First-principles data

| Crystal | System | Theory | Remark | log10 of the uptake selectivity for Ru(0001) over SiOCH (ratio of rates) at 150 °C | log10 of the uptake selectivity for Ru(0001) over SiOCH (ratio of rates) at 250 °C | log10 of the uptake selectivity for Ru(0001) over SiOCH (ratio of rates) at 350 °C |
|---|---|---|---|---|---|---|
| clean Ru(0001) vs. methylated amorphous SiO2 as a proxy for SiOCH, with Si-CH3 and OH densities of 2.8 and 1.4 nm⁻² | initial uptake of dicarbonyl(cyclopentadienyl)(ethyl)ruthenium after the inhibitor acetic acid (100 Pa; a layer with a one-molecule gap in each cell wherever it stays, which leaves SiOCH with none), p_precursor = 10 Pa | transition-state theory on rev-vdW-DF2//r2SCAN+rVV10 (no better than guessing on published processes) | this method missed its lab check on sticking probabilities; first steps on ideal surfaces, not a film's selectivity; one patch of a glass that a learned potential made; the slab may have a lower form; this approach missed its lab check on selectivity; uptake on Ru(0001) is rough | -2.5 | -3.1 | -3.2 |